[HSE06] corundum (Al2O3), defect pair of an interstitial H atom and a Ca dopant on an Al site, charge +1, spin 1/2, about C1 symmetry, nucleus: O with 3 Al at 1.85 to 1.94 Å, 1 Ca at 2.08 Å and 1 O at 2.10 Å, 2.1 Å from the atom with the most spin: p-orbital spin population in the atom's PAW sphere = 0.325 electrons